Simulation summary

Calculations on Ca2TiNbO6 in Pmm2 with PBE+rVV10L yield a calculated E_gap of 0.00 eV.
With GGA-PBE, we obtain for orthorhombic ScTaSn₂ in Pmn2₁ a calculated E_gap of 0.00 eV.
Calculations on cinnabar-type mercury(II) selenide in P3₂21 (+1% (0001) biaxial strain, out-of-plane dimension fixed) with PBE0@PBE yield a calculated E_gap of 1.70 eV. In the lab, unstrained HgSe (F-43m) shows a band gap of 0.0 eV (zero-gap material).
With HSE06@PBE, we obtain for orthorhombic SnSi₂O₆ in C222 a calculated E_gap of 5.15 eV.
With AM05, we obtain for orthorhombic MnRuPtNi₅ in Immm a calculated E_gap of 0.00 eV.
Calculations on rhombohedral AlLaO₃ (in the AlInO₃ lattice) with PW91 yield a calculated E_gap of 3.47 eV. Measurements on unstrained AlLaO3 (perovskite, R-3c) find a band gap of 5.6 eV.
Calculations on orthorhombic ordered Sc₀.₇₅Al₀.₂₅N in Pmmm with r2SCAN0 yield a calculated E_gap of 2.34 eV.
With PBE0@PBE, we obtain for In2SeS in R3m a calculated E_gap of 1.75 eV.